At the DFT (LDA) level, tetragonal Ca2LiPSe (P4/mmm) (-4.5% biaxial strain parallel to (001), zero out-of-plane strain) shows a strain energy per atom of 49.63 meV atom⁻¹ and an average in-plane stress (tensile positive) of -8.020 GPa. According to DFT-PBEsol, monoclinic Ag2RbKCs2P2 (Pm) has a vt (polycrystal) of 1.445 km/s and a θD from the mean sound velocity of 153.0 K. At the r²SCAN+rVV10 level, orthorhombic FeC4O4 (Ibam) shows a highest Γ-point phonon frequency of the simulation cell of 2174 cm-1. According to DFT-PBEsol, tetragonal PdPtAgGa intermetallic (I4/mmm) ((001) in-plane biaxial strain of -2%) has a min. optical phonon freq. at Γ (imag. as negative) of 81.19 cm-1. At the DFT-r2SCAN level, tetragonal Hf2WN3 (hafnium tungsten nitride) (I4/mmm) shows a ΔHf of -1.22 eV/atom. According to Hartree-Fock, Cu2HgZrSe2Te2 (Fmm2) (+2% biaxial strain in the (100) plane, other dimensions held) has a strain energy per atom of 4.797 meV atom⁻¹ and an average in-plane stress (tensile positive) of 1.112 GPa. At the AM05 level, trigonal SrPb2Te3 (strontium lead telluride) (P-3m1) shows a mean atomic volume of 35.1 A^3/atom. At the DFT-PBEsol level, Na2BaSrP2 (P-4m2) shows an average electron effective mass of 0.22 m_e. According to DFT-r2SCAN, Sb2SO6 (C2/c) (-1.5% biaxial strain in the (010) plane) has a min. optical phonon freq. at Γ (imag. as negative) of 48.76 cm-1, an ε∞ (isotropic average) of 3.955 and a long-wavelength index of refraction (isotropic average) of 1.989. According to MACE-MPA-0 (machine-learned potential), hexagonal Hg2WMoN4 (mercury tungsten molybdenum nitride) (P-6m2) (remark: doubtful: it relaxed to a cell whose proportions differ from the given one's by over 8%; without LO-TO splitting) has a highest Γ-point phonon frequency of 761 cm-1. According to DFT-HSE06, tetragonal V3Re5 intermetallic (P4/mmm) has a ΔHf of -0.39 eV/atom. At the DFT-r2SCAN level, trigonal AgAlSe2 (silver aluminum selenide) (P3m1) shows a cell parameter a of 3.720 Å, a unit-cell parameter c of 7.133 Å, a density of 5.688 g/cm³, a ⟨dNN⟩ of 2.548 Å, a shortest Ag–neighbor distance in the first coordination shell of 2.538 Å and a distance from silver to the furthest atom in its first coordination sphere of 2.792 Å. As measured, AgAlSe2 (chalcopyrite, I-42d) has a density of 5.07 g/cm³ (X-ray).